HISS predicts that the (110) surface of Rh3Co7 in Amm2 (7.8 Å film) (remark: doubtful) has a vacuum work function of 4.3 eV. PBEsol gives BeAg2SiSe4 in I-4, tetragonal a directionally averaged hole effective mass (harmonic mean) of 0.336 m_e, a G_VRH of 20.05 GPa, a polycrystalline Young's modulus (Hill) of 54.61 GPa, a C11 of 91.03 GPa, a C12 of 58.50 GPa and a C13 of 55.68 GPa. PBEsol+D4+SOC predicts that a neutral tellurium-site vacancy (next to 3 Be and 1 Zn) in MgBeZnTe3 in P3m1, trigonal (24-atom cell, from the pure elements) has an E_f of 3.5 eV. r2SCAN gives the Pd5Ag3(1 1 0) surface in Fmmm, orthorhombic (4.5 Å film) a surface energy σ of 1.3 J/m². BLYP gives a platinum-for-palladium substitution (site 4 of 4) in Nb2Pd9In in P4/mmm, tetragonal (1 in 18) a density of states within about 0.4 eV of the Fermi energy of 0.815 states/eV per atom. r2SCAN predicts that ordered Mg0.5Cd0.5S0.25Te0.75 in C2, monoclinic has a calculated largest energy gap near the Fermi level of 1.957 eV and a calculated occupied-unoccupied gap of 1.957 eV. PET-OMat-S (machine-learned potential) predicts that an indium-for-thallium substitution in Na2AgTlF6 in R3, rhombohedral (1 in 4) has a substitution energy of -2.8 eV. PBEsol predicts that a neutral rhodium-on-titanium antisite (next to 8 Ti) in Ti5Rh3 in Im-3m, cubic (32-atom cell) has a density of states within about 0.4 eV of the Fermi energy of 1.009 states/eV per atom. HSE06 gives a neutral copper-site vacancy in a sheet of CuGeO3 (30-atom cell) (remark: not the ground state) a conduction band minimum below the vacuum level of 6.8 eV. r2SCAN predicts that a neutral silver-site vacancy in Ba2AgCu in R3m, rhombohedral (28-atom cell) has a density of states within about 0.4 eV of the Fermi energy of 0.778 states/eV per atom. HSE06 predicts that Te substituting for S in Zn4SSe3 in Amm2 (16.7% Te) has a calculated largest energy gap near the Fermi level of 2.427 eV and a calculated occupied-unoccupied gap of 2.427 eV. HSEsol gives the Sn5HgSe6(0 1 0) surface in C2/m, monoclinic (6.3 Å film) (remark: doubtful: this k-mesh is coarse for a metal) a vacuum work function of 4.4 eV. LDA predicts that the SrAuBiSe3(1 1 0) surface in P2_1/m, monoclinic (10.8 Å film) (remark: doubtful: it includes the strain energy of another functional's geometry) has a surface energy σ of 0.8 J/m². HSE12s predicts that Mn2Fe4PdNi5 in P2/m, monoclinic has a density of states within about 0.4 eV of the Fermi energy of 0.264 states/eV per atom, a spin polarization ratio near the Fermi energy of -34.19 % and a largest local magnetic moment (spin contribution) of 4.015 Bohr magnetons. HSE06 predicts that Zn substituting for Ta in Ba3SrTa2O9 in P-3m1 (1 in 4) has a calculated largest energy gap near the Fermi level of 2.761 eV, a calculated occupied-unoccupied gap of 0.000 eV, a total magnetic moment per cell of 3 Bohr magnetons and a largest local magnetic moment (spin contribution) of 0.586 Bohr magnetons. MACE-MPA-0 (machine-learned potential) gives the ordered Hf0.5Ti1.5BiP(11-20) surface in P3m1, trigonal (3.7 Å film) a surface energy σ of 1.0 J/m².